Calculated properties

At the r²SCAN+rVV10 level, the reaction O-MoCl4* + BEt3 → O-MoEtCl3* + BEt2Cl (ligand swap with a co-reactant; following O-H* + MoCl5 → O-MoCl4* + HCl; the grafted Mo is bonded to one O of the surface) on α-cristobalite SiO2(101) with single silanols (one OH per surface Si) at 4.9 per nm² (lateral cell area of 1.63 nm²) (remark: not checked against measurements) shows an E_a (relative to the adsorbed state) of 0.62 eV, an apparent barrier referenced to separated reactants of 0.19 eV, a reverse barrier height with respect to the products in their adsorbed state of 0.58 eV and a maximum uphill energy along the full pathway through desorption, from any state to any later one of 0.62 eV.